Calculated properties

HfCp(NMe2)3 adsorbed on bare TiN(111), ending in Ti, associative (non-dissociative) adsorption at 0.68 nm⁻² by r²SCAN+rVV10 (remark: partly dissociated, with a bond stretched by over 18%; the slab's magnetism is unchecked; the slab's magnetism is probably much exaggerated; at best metastable, as a reacted form is lower in r2SCAN+rVV10) → net Bader charge on the adsorbate -1.88 e, work function change on adsorption -1.17 eV, magnitude of the adsorbate's Hirshfeld spin moment 0.14 μB